HSE run on α-Al2O3 (space group R-3c, No. 167), N–vacancy defect pair (NO–VAl), charge -3, spin 1/2, about C1 symmetry, nucleus: Al with 1 N at 1.83 Å and 5 O at 1.86 to 1.99 Å, 1.83 Å from the atom with the most spin (remark: the isotropic part lacks core polarization) finished: isotropic hyperfine parameter a for ²⁷Al = -33.9 MHz, ²⁷Al dipolar hyperfine coupling b (A_∥ = a_iso + 2b) = 1.68 MHz